Computed values

[r2SCAN on HSE06 geometries] wurtzite GaN (space group P63mc), Li on Ga's site next to Si on Ga's site, charge 0, spin 1/2, about Cs symmetry, nucleus: Ga with 4 N at 1.93 to 1.95 Å, 1.94 Å from the atom with the most spin (remark: the isotropic part lacks core polarization; in a test radical the isotropic part was over 25% off the all-electron value): Fermi contact term for ⁶⁹Ga = -95.0 MHz, anisotropic part (A∥ − a_iso)/2 of the ⁶⁹Ga hyperfine interaction = -0.77 MHz
[DFT-HSE06] β-Ga2O3 (space group C2/m), Be on Ga's site next to Be on Ga's site, charge -1, spin 1/2, on the Ga site with 4 O at a mean 1.84 Å and the Ga site with 4 O at a mean 1.84 Å, about Cs symmetry, nucleus: Ga with 6 O at 1.92 to 2.12 Å, 2.12 Å from the atom with the most spin (remark: the isotropic part lacks core polarization): Fermi contact term for ⁶⁹Ga = -46.1 MHz, anisotropic part (A∥ − a_iso)/2 of the ⁶⁹Ga hyperfine interaction = -0.99 MHz